Calculated properties

| Crystal | Space group | Case | Method | Work function Φ [eV] | measured |
|---|---|---|---|---|---|
| Ir2Al3 intermetallic | P-3m1, no. 164 | (0001)-oriented surface | r²SCAN | 4.55 | - |
| Ca2Pt2Sn intermetallic | C2/c, no. 15 | (110)-oriented surface | r²SCAN+rVV10 | 2.53 | - |
| rock-salt LaSe(100) surface | - | - | r²SCAN+rVV10 | 2.41 | - |
| scandium titanium tin boride (Sc8Ti9SnB36) | R-3m, no. 166 | (10-14)-oriented surface | r²SCAN | 3.98 | - |
| Zr2Se | P63/mmc | (10-10) surface | r²SCAN+rVV10 | 4.14 | - |
| La3SbSe2(010) surface | Immm, no. 71 | - | r²SCAN | 2.71 | - |
| Y3In intermetallic | P6_3/mmc, no. 194 | (0001)-oriented surface | PBEsol | 3.53 | - |
| holmium indium selenide (Ho2InSe) | P4/nmm, no. 129 | (001)-oriented surface | r²SCAN | 4.68 | - |
| titanium technetium antimonide (TiTc2Sb) | Fm-3m, no. 225 | (311)-oriented surface | PBEsol | 3.93 | - |
| V7Mo | R-3m | (02-21) surface | r²SCAN | 3.74 | - |
| Sr2Ni9Ga | Cmmm | (100) surface | r²SCAN | 3.51 | - |
| hafnium titanium nitride (Hf2TiN2) | R-3m, no. 166 | (01-12)-oriented surface | r²SCAN | 3.72 | - |
| Cu3Se2 | P-421m | (001) surface | r²SCAN | 5.16 | - |
| MnRh6Zn5 intermetallic | Cmmm, no. 65 | (131)-oriented surface | r²SCAN | 4.39 | - |
| In2Bi intermetallic | P6_3/mmc, no. 194 | (0001)-oriented surface | PBEsol | 4.02 | - |
| MgNiIr intermetallic | Imma, no. 74 | (121)-oriented surface | r²SCAN | 4.39 | - |
| V4Al2CN | P-3m1 | (10-10) surface | r²SCAN | 4.16 | - |
| ScCoC2 | P4/nmm | (001) surface, no spin | r²SCAN | 3.47 | - |
| lanthanum ruthenium boride (LaRu3B2) | P6/mmm, no. 191 | (20-21)-oriented surface | r²SCAN | 3.39 | - |
| SrAg9Zn2 intermetallic | I4_1/amd, no. 141 | (101)-oriented surface | PBEsol | 3.71 | - |
| LiNi2P2 | I4/mmm | (001) surface, no spin | r²SCAN | 3.61 | - |
| thorium manganese silicide (ThMn2Si2) | I4/mmm, no. 139 | (116)-oriented surface | r²SCAN | 3.83 | - |
| tantalum niobium carbide (Ta5NbC6) | C2/m, no. 12 | (10-1)-oriented surface | r²SCAN | 3.57 | - |
| Ca2Rh3Si5 | C2/c | (11-1) surface | r²SCAN | 3.93 | - |
| ScSi3 | Cmcm | (041) surface | r²SCAN | 4.59 | - |
| Hg2Sb2O7(211) surface | Fd-3m, no. 227 | - | PBEsol | 6.58 | - |
| lanthanum tin selenide (La5SnSe4) | I4/m, no. 87 | (001)-oriented surface | r²SCAN+rVV10 | 2.72 | - |
| SrMg8Al4 intermetallic | I4/mmm, no. 139 | (310)-oriented surface | r²SCAN | 3.73 | - |
| Mg(520) surface | P4_132, no. 213 | - | r²SCAN+rVV10 | 3.73 | Mg (P63/mmc): work function 3.67 eV (average value) |
| hafnium zirconium carbide (Hf5ZrC6) | C2/m, no. 12 | (10-1)-oriented surface | r²SCAN | 4.11 | - |
| ZrTi3 intermetallic | P6_3/mmc, no. 194 | (30-31)-oriented surface | PBEsol | 3.88 | - |
| Ti3NiC | Cmcm | (010) surface, no spin | r²SCAN | 3.91 | - |